DFT results

r²SCAN with spin–orbit coupling run on cubic Rb2CaGeBr6 in Fm-3m, No. 225 finished: valence spin splitting = 0.00 meV, valence spin splitting coefficient α = 0.00 eV Å, conduction spin splitting = 0.00 meV, conduction spin splitting coefficient α = 0.00 eV Å
r²SCAN with spin–orbit coupling run on vacancy-ordered double perovskite cesium hexaiodotellurate finished: valence spin splitting = 0.00 meV, valence spin splitting coefficient α = 0.00 eV Å, conduction spin splitting = 0.00 meV, conduction spin splitting coefficient α = 0.00 eV Å
r²SCAN with spin–orbit coupling run on orthorhombic C4N4S4Cl2 in Pbca, No. 61 finished: valence spin splitting = 0.00 meV, valence spin splitting coefficient α = 0.00 eV Å, conduction spin splitting = 0.00 meV, conduction spin splitting coefficient α = 0.00 eV Å
r²SCAN with spin–orbit coupling run on hexagonal Rb2PdF6 in P6_3mc, No. 186 finished: valence spin splitting = 3 meV, conduction spin splitting = 0.00 meV
r²SCAN with spin–orbit coupling run on ZrSn2F8 in C2/m finished: valence spin splitting = 0.00 meV, valence spin splitting coefficient α = 0.00 eV Å, conduction spin splitting = 0.00 meV, conduction spin splitting coefficient α = 0.00 eV Å
r²SCAN with spin–orbit coupling run on monoclinic Rb2CaBe2Se4 in C2/m, No. 12 finished: valence spin splitting = 0.00 meV, valence spin splitting coefficient α = 0.00 eV Å, conduction spin splitting = 0.00 meV, conduction spin splitting coefficient α = 0.00 eV Å
r²SCAN with spin–orbit coupling run on monoclinic Sb2OSeS in C2/m, No. 12 finished: valence spin splitting = 0.00 meV, valence spin splitting coefficient α = 0.00 eV Å, conduction spin splitting = 0.00 meV, conduction spin splitting coefficient α = 0.00 eV Å
r²SCAN with spin–orbit coupling run on monoclinic LaGaSe2 in Pm, No. 6 finished: valence spin splitting = 7 meV, valence spin splitting coefficient α = 0.23 eV Å, conduction spin splitting = 7 meV
r²SCAN with spin–orbit coupling run on trigonal SrPb2(BO3)2 in P-3, No. 147 finished: valence spin splitting = 0.00 meV, valence spin splitting coefficient α = 0.00 eV Å, conduction spin splitting = 0.00 meV, conduction spin splitting coefficient α = 0.00 eV Å
r²SCAN with spin–orbit coupling run on monoclinic Sn(SO3)2 (tin(IV) sulfite) in P2_1/c, No. 14 finished: valence spin splitting = 0.00 meV, valence spin splitting coefficient α = 0.00 eV Å, conduction spin splitting = 0.00 meV, conduction spin splitting coefficient α = 0.00 eV Å
r²SCAN with spin–orbit coupling run on trigonal CsSc(SO4)2 in P-3m1, No. 164 finished: valence spin splitting = 0.00 meV, valence spin splitting coefficient α = 0.00 eV Å, conduction spin splitting = 0.00 meV, conduction spin splitting coefficient α = 0.00 eV Å
r²SCAN with spin–orbit coupling run on rhombohedral BaTiF6 (barium hexafluorotitanate) in R-3, No. 148 finished: valence spin splitting = 0.00 meV, valence spin splitting coefficient α = 0.00 eV Å, conduction spin splitting = 0.00 meV, conduction spin splitting coefficient α = 0.00 eV Å